DFT results

formula; symmetry; system; theory; remark; result
hexagonal Al3Ba5Ga2Sn; #187; neutral Ga-on-Sn antisite, simulation box of 44 atoms; DFT (r2SCAN); doubtful; density of states within about 0.4 eV of the Fermi level 0.439 states/eV per atom
Lu2Sc4Al2N; I4/mmm; -; DFT (r2SCAN); -; bulk modulus 80 GPa
MnFe3; P4/mmm; -; DFT-PBEsol; -; volume 10.8 Å³ per atom
triclinic Ca2ClGe2Hf2O9; #1; well-separated dopants; DFT (r2SCAN); doubtful: the cells may differ in a second way, such as a distortion that only some of them made, so their differences needn't come from the stated change; interaction energy of the pair (negative for attraction) -2.663 eV
trigonal Co3Ni2Pt(11-20) slab; #156; 6.4 Å thick film; DFT (r2SCAN); -; surface energy 2.14 J/m²
MnSeTe; P3m1; sheet, 3 layers; hybrid DFT (HSE06); -; net moment 1.02 μB per atom
monoclinic Al3CuY2; #8; -; MACE-MPA-0 (machine-learned potential); -; bulk modulus 71 GPa
Sc4FeTe; C2/c; (001) surface, 10.1 Å film; hybrid DFT (HSE06); -; density of states within about 0.2 eV of the Fermi level 0.632 states/eV per atom
Ti5TaAl6; Cmmm; -; optB88-vdW; -; density of states within about 0.4 eV of the Fermi level 0.782 states/eV per atom
tetragonal Ag3PtZn4; #123; -; DFT (r2SCAN); -; energy of formation -0.17 eV per atom
Mg2Mo3O8; P63mc; La substituting for Mo, 1 in 6; DFT-PBEsol; doubtful: the cells may differ in a second way, such as a distortion that only some of them made, so their differences needn't come from the stated change; "calculated widest gap near the Fermi level 0.541 eV; calculated gap between filled and empty levels 0.000 eV"
AuTe2Cl; Cm; (010) surface, 6.0 Å film; DFT-PBEsol; -; surface energy 0.42 J/m²